## a 4-atom Ni cluster on bare rutile TiO2(110), lowest flat-lying form
r2SCAN+rVV10 results
remark: depends on the slab's thickness
shortest Ni-Ni distance in the cluster: 2.35 Å
distance to the nearest surface O atom: 1.97 Å
cluster charge by Bader (QTAIM) partitioning: 1.46 e
net Hirshfeld spin moment of the cluster: 3.2 μ_B
adhesion energy relative to the free cluster frozen in its supported geometry (positive = bound): 6.03 eV

## cluster of 6 Ni atoms on the bare TaC(100) surface, most favorable lying-down configuration
r2SCAN+rVV10 results
shortest Ni-Ni distance in the cluster: 2.49 Å
distance to the nearest surface C atom: 1.83 Å
cluster charge by Bader (QTAIM) partitioning: -0.57 e
net Hirshfeld spin moment of the cluster: 0.0 μ_B
adhesion energy relative to the free cluster frozen in its supported geometry (positive = bound): 15.15 eV